r²SCAN+rVV10 gives Na(110) (Im-3m)/TiTc(110) (Pm-3m), coincidence cell 3 an ideal work of separation of 1.32 J m-2, a shortest distance across the interface of 2.94 angstrom and a Φ(Na) − Φ(TiTc) of -1.85 eV.
r2SCAN predicts that AuIn3O6 [P-1] has a K0 of 171 GPa.
r2SCAN gives C4Nb3Ti [Cmmm, No. 65] a V/N of 11.0 Å3/atom.
r²SCAN+rVV10 gives InGaN2(010) (Pmc21) [wurtzite (10-10)]/ZnO(10-10) (P63mc) an ideal work of separation of 3.22 J m-2, a shortest distance across the interface of 1.97 angstrom and an interface dipole potential of -0.408 eV.
r²SCAN+rVV10 gives Pa-3 PtAs2(100) on I-43d Th3P4(100) an ideal work of separation of 1.52 J m-2, a shortest distance across the interface of 2.28 angstrom and an interface dipole potential of 1.55 eV.
r²SCAN+rVV10 gives BaTe(100) (Fm-3m)/LaYO3(100) (Pnma) an ideal work of separation of 0.667 J m-2, a shortest distance across the interface of 2.54 angstrom and an interface dipole potential of -0.124 eV.
r2SCAN predicts that O6Si2Ti [C2/c, No. 15] has an E_f of -3.10 eV per atom.
r2SCAN gives Pd3Ba on amorphous ZrO2 (remark: a learned potential made the glass; this method failed a lab check: effective work function on HfO₂) a Φm,eff of 3.89 eV.
r²SCAN+rVV10 predicts that RbHoSe2(0001) (R-3m)/CuInSe2(110) (I-42d) has an ideal work of separation of 0.322 J m-2, a shortest distance across the interface of 3.35 angstrom and an interface dipole potential of -2.98 eV.
r²SCAN+rVV10 gives Fm-3m ThP(100) on Fm-3m Rh(100), fit 2 an ideal work of separation of 3.64 J m-2, a shortest distance across the interface of 2.34 angstrom and a Φ(ThP) − Φ(Rh) of -2.20 eV.
r²SCAN+rVV10 gives Ag(111) (Fm-3m)/Ga2O3(0001) (R-3c) a shortest distance across the interface of 2.59 angstrom and an interface dipole potential of -0.544 eV.
r²SCAN+rVV10 with HSE06 band edges predicts that the AlP(100) (F-43m)/NdScO3(101) (Pnma) interface, coincidence cell 3 (remark: 4f levels left out) has a valence-band edge of AlP above that of NdScO3 of 2.52 eV and a conduction-band edge of AlP above that of NdScO3 of -1.33 eV.
r²SCAN+rVV10 with HSE06 band edges predicts that I-42m Zr3GeO8(001) on I4/mmm Ba2ZrS4(001) has a valence-band edge of Zr3GeO8 above that of Ba2ZrS4 of -2.27 eV and a conduction-band edge of Zr3GeO8 above that of Ba2ZrS4 of 2.08 eV.
r²SCAN+rVV10 gives Ti5Si3(0001) (P63/mcm)/PtSe2(0001) (P-3m1) an ideal work of separation of 2.40 J m-2, a shortest distance across the interface of 2.43 angstrom and a Φ(Ti5Si3) − Φ(PtSe2) of -2.03 eV.
r²SCAN+rVV10 predicts that ZnAl2O4(100) (Fd-3m)/Si(100) (Fd-3m), coincidence cell 2 has an ideal work of separation of 2.53 J m-2, a shortest distance across the interface of 1.69 angstrom and an interface dipole potential of 0.872 eV.
r²SCAN+rVV10 predicts that BiOF(001) (P4/nmm)/Si(100) (Fd-3m), coincidence cell 3 has a shortest distance across the interface of 1.66 angstrom and an interface dipole potential of -0.187 eV.